DFT results

polar orthorhombic (Pca21) Hf0.5Zr0.5O2 with Ce on 6.25% of the cation sites, cell and ions relaxed to zero stress, single Hf15Zr15Ce2O64 SQS cell / DFT (PBEsol) (remark: not checked against measurements) / bulk modulus (Voigt–Reuss–Hill average) 212 GPa / G_VRH 103 GPa
reaction CCl2BrI(g) + e⁻ → CClBrI⁻(g) + Cl(g) / r2SCAN-D4//ωB97X-D3(BJ) (remark: not checked against measurements) / thermochemical reaction threshold ΔE(0 K) 0.46 eV
cubic tantalum in No. 229, free-standing 1.17 nm thick (110) film, thickness: 5 atomic layers, adsorbate: N (ordered, top side only), coverage: 6.5 atoms/nm² / PBEsol on rescaled r2SCAN geometries (remark: this method missed its lab check on elements' work functions) / (Φ_top + Φ_bottom)/2 4.76 eV
bixbyite indium oxide, Ti_In center, C2 site of the In sublattice, net charge +1, 1x10^20 defects per cm^3, RTA solution at 300 K, ignoring scattering by free electrons and holes / PBEsol (partly with r2SCAN force constants) + T-matrix and Boltzmann transport (remark: the same calculation in r2SCAN missed its lab check on dopants that give free carriers; the defect's scattering is probably a little low) / upper cutoff frequency for 50% of the cumulative phonon thermal conductivity 1.5 THz / phonon mean free path ℓ at which the normalised accumulated κ is 50% 130 nm
Pb atom inserted into amorphous SiO2, total cell charge +1, mean over cells of the lowest-energy site / DFT (r2SCAN) (remark: this method missed its lab check; a learned potential made the glass) / nearest-neighbour distance from Pb 2.61 angstrom
gaseous CoEt(CO)3, name: tricarbonyl(ethyl)cobalt / binary-encounter-Bethe (BEB) theory on Hartree-Fock orbitals with an ωB97M-V threshold (remark: not checked against measurements; its ionization threshold is unsure; Hartree-Fock's electronic state may differ from DFT's) / 8 eV total electron ionisation (EI) cross-section 0.0787 Å² / 10 eV total electron ionisation (EI) cross-section 0.464 Å² / 12 eV total electron ionisation (EI) cross-section 0.919 Å² / 15 eV total electron ionisation (EI) cross-section 1.74 Å² / 20 eV total electron ionisation (EI) cross-section 3.89 Å² / 30 eV total electron ionisation (EI) cross-section 8.62 Å²
gaseous Zr(OH), name: hydroxozirconium / PBE0-D3(BJ)//ωB97X-D3(BJ) / electronic energy of the quartet relative to the doublet 0.01 eV
Ge–N hydrolysis step in wet etching of surface-oxidized germanium nitride by pure water (Ge(OH)3-NHGe(OH)3 cluster), model with 3 extra explicit waters, reacting associatively in pure water / ωB97M-V/SMD//B3LYP-D4 (remark: this method missed its lab check) / electronic energy of the post-reactive complex measured from the reactants at infinite separation -72.5 kJ mol⁻¹
MoOCl4 on TiN(111) with θ(O) = 1 ML in the next N lattice positions and θ(H) = 1/3 ML on top of the O, molecularly adsorbed at 1.08 per nm² / r2SCAN+rVV10 (remark: an idealized termination; a bond of the surface opens) / sum of the net atomic Bader charges over the adsorbate -1.44 e / work function change upon adsorption 2.15 eV / adsorbate spin magnetic moment from Hirshfeld partitioning (absolute value) 1.23 μB
gaseous Ru(Me-amd)2(CO), name: carbonylbis(N,N'-dimethylacetamidinato)ruthenium / ωB97M-V//ωB97X-D3(BJ) / E(cation, optimized) − E(cation, neutral geometry) -0.31 eV
hydrogenated amorphous silicon-carbon alloy (a-SiC:H) with 42 at.% H (model composition Si40C44H60), reaction Si-C + HF → Si-F + H-C of one molecule with one Si-C bond, one representative site: d(Si–C) = 1.89 Å, attacked Si neighbors 4 C, leaving C neighbors 2 H + 2 Si, ∠Si–C–X = 105°, 107°, 115° from this bond / transition-state theory on r2SCAN+rVV10 (remark: not checked against measurements; the glass is a bond-switching model; the highest of 2 saddles; a higher saddle may lie on the way; no tunnelling or back reaction) / log10 of the attempt frequency in s⁻¹ at 25 °C, including the zero-point energy factor 12.2 / decadic logarithm of the rate coefficient in s⁻¹ for a molecule in the site neighbouring the bond at 400 °C -4.3 / log₁₀ k_eff (effective rate per bond in s⁻¹, equilibrium with 1 bar gas, 400 °C) -8.6 / log10 of the attempt frequency in s⁻¹ at 400 °C, including the zero-point energy factor 12.2 / decadic logarithm of the rate coefficient in s⁻¹ for a molecule in the site neighbouring the bond at 900 °C 2.7 / log₁₀ k_eff (effective rate per bond in s⁻¹, equilibrium with 1 bar gas, 900 °C) -2.3
the Σ33 (714)[11-2] symmetric tilt grain boundary in diamond-cubic Si / hybrid DFT (HSE06) (remark: not checked against measurements; may depend on the cell's size) / grain boundary formation energy 0.596 J/m2
AlCl* → Al* + Cl* on RhAl(110) (Al/Rh termination) / harmonic transition-state theory on optB88-vdW//rev-vdW-DF2 (remark: the same calculation in rev-vdW-DF2 missed its lab check on barriers) / log10 k_f(200 °C) in s⁻¹ 2.2 / log10 k_f(300 °C) in s⁻¹ 4.0 / log10 k_f(400 °C) in s⁻¹ 5.3 / log10 k_b (s⁻¹ per site, unit coverages) at 300 °C 11.6 / log10 of the reaction probability per gas-surface collision at 300 °C 0.0
the reaction Al(CH3CH(CH2)CH3)3Cl* + Ti(N(CH3)2)2Cl* → Ti(CH3CH(CH2)CH3)(N(CH3)2)2Cl* + Al(CH3CH(CH2)CH3)2Cl* on Al-terminated γ-TiAl(110) / harmonic transition-state theory on optB88-vdW//rev-vdW-DF2 (remark: the same calculation in rev-vdW-DF2 missed its lab check on barriers) / log10 k_b (s⁻¹ per site, unit coverages) at 300 °C 1.5
•C≡Si3 defect near the SiO2/4H-SiC(1-100) interface, 0.2 Å into the 4H-SiC from interface 1, total charge 0, reaction: C• + H2 → C-H + H / HSE06 + transition-state theory with a kT/h prefactor (remark: one path at one site in one model; this method missed its lab check) / log10(k_f/s⁻¹) with zero-point energy correction at 125 °C 7.6 / log10(k_f/s⁻¹) with zero-point energy correction at 400 °C 10.0 / zero-point-corrected log10 of the reverse reaction rate in s⁻¹ at 125 °C 7.4 / zero-point-corrected log10 of the reverse reaction rate in s⁻¹ at 400 °C 9.9
beta-silicon nitride, Sb_Si center, 1×10²⁰ cm⁻³ defects in the -1 charge state, Sb displaced on relaxation into an interstitial–vacancy-like pair, without phonon–carrier scattering / r2SCAN + T-matrix and Boltzmann transport (remark: this method missed its lab check on dopants that give free carriers; the defect's scattering is probably a little low; this method makes the pure crystal's conductivity far too high) / average phonon-defect scattering rate at 2 THz 3.8 ns⁻¹ / average phonon-defect scattering rate at 3 THz 110 ns⁻¹ / average phonon-defect scattering rate at 4 THz 180 ns⁻¹ / average phonon-defect scattering rate at 6 THz 140 ns⁻¹ / average phonon-defect scattering rate at 8 THz 190 ns⁻¹ / average phonon-defect scattering rate at 12 THz 150 ns⁻¹
O on B's site beside Cl on N's site in free-standing monolayer h-BN / dielectric-dependent range-separated hybrid r2SCAN (remark: the same atoms are lower as another defect; such values missed their lab check) / trap level E_t − E_v (0/+) 2.50 eV / (+1/0) transition level referenced to vacuum -5.35 eV / trap level E_t − E_v (-/0) 4.62 eV / (0/-1) transition level referenced to vacuum -3.22 eV
gaseous OCH2CF3⁺, singlet, rearranged, cation of: 2,2,2-trifluoroethoxyl radical / ωB97X-D3(BJ) / q_Hirshfeld(O) 0.00 e / algebraically smallest Hirshfeld charge of an individual fluorine atom 0.00 e / highest q_Hirshfeld among the F atoms 0.01 e
a-InGaZnO4, O atom (neighbours Ga at 1.90 Å (which has 5 O), Zn at 2.01 Å (5 O), In at 2.12 Å (6 O), Zn at 2.44 Å (4 O), In at 2.64 Å (6 O); 2.62 Å from the defect) at interstitial H (charge -1; as H on metal; nearest metals Zn at 1.6 Å, In at 2.1 Å, Zn at 2.8 Å, In at 3.0 Å and Ga at 3.3 Å) / LAK on r2SCAN geometries (remark: such values missed their lab check; a learned potential made the glass; usually not the lowest form at this charge; the sign means little, as η is near 1) / oxygen-17 quadrupolar coupling C_Q -2.66 MHz / EFG tensor asymmetry 0.95
wurtzite Zn0.67Mg0.33O with 8.33% Ca on the cation sublattice, cell and ions relaxed to zero stress, single Zn28Mg16Ca4O48 SQS cell / hybrid DFT (HSE06) (remark: not checked against measurements) / square of the thickness-mode electromechanical coupling factor k_t 14.9 %
non-crystalline SiO2 with 4.1 surface OH groups per square nanometer, reaction [C2H2N3]* + Mo(CO)6 → [C2H2N3]Mo(CO)5* + CO at a full inhibitor layer of 1,2,4-triazole (bound by triazole + OH* → C2H2N3* + H2O; 3.4 per nm²), 1.45 nm² supercell, gas pressure 10 Pa / transition-state theory on r2SCAN+rVV10 (remark: not checked against measurements; one patch of a glass that a learned potential made; the slab has a lower form; with estimated vibrations) / E_a,des of the gaseous product at 250 °C (Arrhenius) 0.10 eV / log10 of the prefactor of desorption of the gaseous product in s⁻¹ at 250 °C 13.5 / log10 k in s⁻¹ for the product desorption step at 250 °C 12.6
amorphous In-Ga oxide (In:Ga = 3:1), In atom (bonded to 6 O at 2.11 to 2.27 Å), defect-free, quenched sample 2 / HSE06 on r2SCAN geometries (remark: such values missed their lab check, which had only other elements; a learned potential made the glass) / C_Q(¹¹⁵In) 225 MHz
pristine RuAl (110) facet, C atom (bonded to 3 H and N; one of 4 alike) of intact adsorbed SiH2(NMe2)2, surface concentration Γ = 1.00 nm⁻² / r2SCAN ΔSCF on r2SCAN+rVV10 geometries (remark: not checked against measurements; at best metastable, as a reacted form is lower) / core-level C 1s binding-energy shift (relative to C bonded to 3 H and N in gaseous SiH2(NMe2)2, after adding the adsorbate-free surface's work function) -1.39 eV / initial-state part of the C 1s shift (relative to C bonded to 3 H and N in gaseous SiH2(NMe2)2, after adding the adsorbate-free surface's work function) 0.88 eV / final-state (screening) part of the C 1s shift (relative to C bonded to 3 H and N in gaseous SiH2(NMe2)2, after adding the adsorbate-free surface's work function) -2.27 eV
reaction Ta((CH3)3CN)N* → Ta((CH3)3CN)* + N* on N-terminated ε-TaN(10-11) / r2SCAN+rVV10//rev-vdW-DF2 (remark: this method puts whole depositions too far uphill) / Δ_rE for separately adsorbed species 0.90 eV